Relaxed structures from a DFT study of the reaction Ni(CH2CHCH2)(Cp)* → Ni(CH2CHCH)(Cp)* + H* on Al/Ni-terminated NiAl(110) precovered with 2.1 CH3CH(CH2)CH3 per nm²

They can include metastable forms and reference structures, such as a clean host or a free molecule. Learned potentials proposed many of the starting structures, and made any amorphous part.

A slab (Al32C8H18Ni32), relaxed in rev-vdW-DF2 with the first 32 atoms held:
90
Lattice="9.9787 0 0 -3.3262 9.408 0 0 0 27.5" pbc="T T F"
Ni 0 0 6
Al 2.495 0 6
Ni 4.989 0 6
Al 7.484 0 6
Al -0.832 2.352 6
Ni 1.663 2.352 6
Al 4.158 2.352 6
Ni 6.652 2.352 6
Ni -1.663 4.704 6
Al 0.832 4.704 6
Ni 3.326 4.704 6
Al 5.821 4.704 6
Al -2.495 7.056 6
Ni 0 7.056 6
Al 2.495 7.056 6
Ni 4.989 7.056 6
Al 0.832 1.176 8.037
Ni 3.326 1.176 8.037
Al 5.821 1.176 8.037
Ni 8.316 1.176 8.037
Ni 0 3.528 8.037
Al 2.495 3.528 8.037
Ni 4.989 3.528 8.037
Al 7.484 3.528 8.037
Al -0.832 5.88 8.037
Ni 1.663 5.88 8.037
Al 4.158 5.88 8.037
Ni 6.653 5.88 8.037
Ni -1.663 8.232 8.037
Al 0.832 8.232 8.037
Ni 3.326 8.232 8.037
Al 5.821 8.232 8.037
Ni 4.968 0.022 10.046
Al 7.474 0.005 10.044
Ni 6.64 2.353 10.016
Al 9.132 2.357 10.043
Al 0.834 4.715 10.044
Ni 3.344 4.727 10.002
Al 5.823 4.704 10.045
Al 7.46 7.044 10.035
Al 2.487 7.074 10.032
Ni 4.967 7.064 10.011
Ni 0.005 0.016 10.068
Al 2.487 0.015 10.076
Ni 1.648 2.336 10.063
Al 4.141 2.355 10.083
Ni -1.648 4.736 10.08
Ni -0.03 7.035 10.063
Ni -0.01 3.543 11.923
Ni 1.683 5.903 11.941
Ni -1.697 8.133 11.914
Ni 8.301 1.178 11.967
Ni 4.995 3.567 11.982
Ni 6.636 5.872 11.962
Ni 3.316 8.245 11.967
Ni 3.326 1.199 12.071
Al 7.472 3.521 12.137
Al 2.499 3.598 12.078
Al 0.844 8.215 12.074
Al 5.792 8.219 12.136
Al 0.793 1.194 12.235
Al 5.821 1.198 12.157
Al 4.159 5.9 12.169
Al -0.818 5.88 12.576
H 3.063 0.975 13.911
C 1.928 0.926 13.958
H -1.57 9.299 14.306
H 1.341 2.924 14.608
C -0.841 5.69 14.617
H 0.57 8.105 14.591
H -1.06 4.616 14.767
H 9.337 1.437 14.878
H 1.31 5.712 14.859
H -1.723 6.241 14.995
C 1.485 1.92 15.061
C 0.418 6.077 15.408
C 0.145 1.475 15.65
C 0.549 7.589 15.568
H 3.513 2.401 15.716
H 0.235 0.467 16.088
C 2.561 2.046 16.145
H 1.474 7.866 16.099
H -0.309 7.994 16.131
H -0.191 2.16 16.443
H 2.748 1.07 16.621
H 0.356 4.325 16.713
C 0.42 5.418 16.795
H 2.255 2.755 16.929
H 1.334 5.668 17.357
H -0.446 5.762 17.384
